When an Al atom (bonded to 5 O at 1.79 to 1.98 Å; 7.0 Å into the amorphous Al2O3 from the interface) in a stack of Al2O3/Si(001) is calculated with HSE06 (remark: one small model of the interface), the intrinsic-atomic-orbital (IAO) charge of Al (ground state) is 1.36 e.